Simulation summary

Ru(0001): cyclo[C(CHCH3)CHCHCHCH]* → cyclo[C(CHCH2)CHCHCHCH]* + H*; rev-vdW-DF2 (remark: this method missed its lab check); forward barrier Ea,fwd, referenced to the adsorbed reactant 0.56 eV; transition-state energy referenced to the vapor-phase reactant -3.20 eV
the reaction Mo(CH2CHCH2)Cp(CO)2* → Mo(CH2CHCH2)(CO)2* + (Cp)* on Mo(110) precovered with 11.4 H per nm², 1.75 nm² cell; optB88-vdW//rev-vdW-DF2 (remark: the same calculation in rev-vdW-DF2 missed its lab check on clean surfaces' barriers; an adsorbed state may be short-lived; a lower path may have been missed; only an estimate, as no saddle converged; DFT didn't follow the whole path); forward barrier Ea,fwd, referenced to the adsorbed reactant 3.52 eV